First-principles data

Formula & Method & Remark & Work per unit area to separate the interface into two free surfaces [J m⁻²] \\
\hline
tetragonal TiAlN$_2$(001) [rock salt (100)] grown on tetragonal SnO(001) & r2SCAN+rVV10 & this method failed a lab check: work of separation & 0.79 \\